DFT results

Within r2SCAN, cubic diamond (Fd-3m) with 1.56% substitution of C by Sb (dopant density 2.8×10²¹ cm⁻³) (neutral dopant in a -43m configuration, repeated periodically, cell clamped at the dopant-free r2SCAN lattice) (remark: not checked against measurements) is found to have a mean nearest-neighbour distance of antimony of 1.872 Å, a displacement of the Sb atom from its ideal lattice site of 0.00 Å and a mean undoped-host bond length at the substitution site of 1.541 Å.